Simulation summary

1. O(2×2)/Ru(0001) surface with hcp-site O at 1/4 ML coverage, F atom (bonded to 3 Ru of the surface) of reacted CF (split into CO (with O from the slab, on Ru) and F (on Ru)), coverage 0.99 × 10¹⁴ cm⁻²: r²SCAN+rVV10 (remark: other products may be lower) distance from F to the nearest surface Ru atom 2.23 angstrom, d_max(F–Ru) to the surface 2.28 angstrom, height along the surface normal, measured from the adsorbate-free slab's topmost heavy atom 0.4 angstrom